Calculated properties

Q: What does r2SCAN meta-GGA give for Ca1 Cu2 Ge1 Ti1 (space group I-4m2, #119)?
A: The intrinsic resistivity at 300 K is 74.2 μΩ cm.